compound  space group  theory  result
orthorhombic KBeP3O9  P212121, #19  r²SCAN  c-axis hole effective mass 7.2 mₑ; hole effective mass along b 36 mₑ
hexagonal RbNbSi3O9  P-6c2, #188  r²SCAN  hole eff. mass (ab plane) 7.9 mₑ; c-axis hole effective mass 1.1 mₑ
C5H6Br2N2O2  Pnma  r2SCAN+rVV10  hole effective mass along the a axis 1.3 mₑ; c-axis hole effective mass 3.1 mₑ; hole effective mass along b 7.0 mₑ
Rb2TlCo2F7  Imm2  r2SCAN+U  c-axis hole effective mass 24 mₑ; hole effective mass along the a axis 24 mₑ
triclinic Li7P3S11  P-1, #2  r²SCAN  hole effective mass at 22° from the a axis 3.6 mₑ; effective mass of holes at an angle of 7° to [110] 7.5 mₑ; hole mass 6° off the ab-plane normal 20 mₑ
orthorhombic Ca7RuN6  Pbcn, #60  r²SCAN  hole effective mass along the a axis 0.99 mₑ; c-axis hole effective mass 1.5 mₑ; hole effective mass along b 9.4 mₑ
Ca4NpN5  I4/m  r²SCAN  hole eff. mass (ab plane) 4.7 mₑ; c-axis hole effective mass 1.4 mₑ
rhombohedral KYSeS  R3m, #160  r2SCAN+rVV10  hole eff. mass (ab plane) 0.59 mₑ; c-axis hole effective mass 3.7 mₑ
monoclinic Li3PaGe2Se6  C2/m, #12  r²SCAN  hole effective mass at 4° from the a axis 0.32 mₑ; hole effective mass along b 0.56 mₑ; hole mass 4° off the ab-plane normal 1.5 mₑ
tetragonal Nb2Co2AlBi  I-42d, #122  r²SCAN  hole eff. mass (ab plane) 0.78 mₑ; c-axis hole effective mass 2.0 mₑ
orthorhombic Sr2AlTiS5  Cmc21, #36  r²SCAN  hole effective mass along the a axis 4.8 mₑ
triclinic KCoFe2Br8  P1, #1  r2SCAN+U+rVV10  effective mass of holes at an angle of 3° to [1−10] 3.9 mₑ; effective mass of holes at an angle of 4° to [110] 21 mₑ
orthorhombic CaNiFeO(PO4)2  Pnma, #62  r2SCAN+U  hole effective mass along b 5.2 mₑ; c-axis hole effective mass 10 mₑ; hole effective mass along the a axis 12 mₑ
monoclinic Ba2Cd(HPO4)2(H2PO4)2  P21/c, #14  r²SCAN  hole effective mass at 3° from the a axis 2.9 mₑ; hole mass 3° off the ab-plane normal 26 mₑ; hole effective mass along b 44 mₑ
monoclinic CaYAgSe3  P21/m, #11  r2SCAN+rVV10  hole effective mass along b 0.30 mₑ; mh at 6° to the (100) plane normal 2.0 mₑ; hole effective mass at 6° from the c axis 15 mₑ
C19H14N2O3  P-1  r2SCAN+rVV10  effective mass of holes at an angle of 2° to [110] 7.0 mₑ; hole effective mass at 21° from the a axis 13 mₑ
monoclinic FrFe2Cl6  C2, #5  r2SCAN+U+rVV10  c-axis hole effective mass 6.9 mₑ
monoclinic RbBaInP2  C2/m, #12  r2SCAN+rVV10  hole effective mass along b 0.22 mₑ; hole effective mass at 8° from the a axis 1.7 mₑ; hole mass 8° off the ab-plane normal 22 mₑ
monoclinic MnBO3  P21/m, #11  r2SCAN+U  hole mass 20° off the ab-plane normal 2.6 mₑ; hole effective mass along b 2.9 mₑ; hole effective mass at 20° from the a axis 8.9 mₑ
monoclinic Pa2Br5  P21/m, #11  r2SCAN+rVV10  hole effective mass along b 3.2 mₑ; mh at 3° to the (100) plane normal 14 mₑ
tetragonal AgMn2InTe4  I-42m, #121  r2SCAN+rVV10  hole eff. mass (ab plane) 1.7 mₑ; c-axis hole effective mass 1.5 mₑ
monoclinic KTlHg2F8  P2/m, #10  r²SCAN  hole effective mass along b 4.0 mₑ; effective mass of holes at an angle of 9° to [101] 9.7 mₑ; hole effective mass at 24° from the a axis 33 mₑ
monoclinic LiMgBr3  C2/m, #12  r2SCAN+rVV10  effective mass of holes at an angle of 6° to [101] 1.1 mₑ; effective mass of holes at an angle of 6° to [10−1] 1.8 mₑ; hole effective mass along b 4.0 mₑ
rhombohedral SrBiO3  R3, #146  r²SCAN  hole eff. mass (ab plane) 11 mₑ; c-axis hole effective mass 32 mₑ
tetragonal C4H8Br4Si  P-421c, #114  r2SCAN+rVV10  hole eff. mass (ab plane) 12 mₑ; c-axis hole effective mass 6.8 mₑ
CaMg2OsH8  P-3m1  r²SCAN  hole eff. mass (ab plane) 0.97 mₑ; c-axis hole effective mass 19 mₑ
monoclinic Li2CaHfSe4  P2/m, #10  r²SCAN  hole effective mass along b 0.33 mₑ; hole effective mass at 12° from the c axis 1.0 mₑ; mh at 12° to the (100) plane normal 2.1 mₑ
K5AgSb2  R-3m  r2SCAN+rVV10  hole eff. mass (ab plane) 3.4 mₑ; c-axis hole effective mass 1.9 mₑ
monoclinic YS2  P21/c, #14  r²SCAN  c-axis hole effective mass 0.17 mₑ; hole effective mass along b 0.37 mₑ; hole effective mass along the a axis 17 mₑ
Sr2YbSbO6  P21/c  r²SCAN  hole effective mass along b 4.3 mₑ; hole mass 7° off the ab-plane normal 4.6 mₑ; hole effective mass at 7° from the a axis 6.6 mₑ
trigonal LiScSnF6  P312, #149  r²SCAN  hole eff. mass (ab plane) 2.5 mₑ; c-axis hole effective mass 1.1 mₑ
tetragonal LiCuTe  P4/nmm, #129  r²SCAN  hole eff. mass (ab plane) 0.33 mₑ; c-axis hole effective mass 0.68 mₑ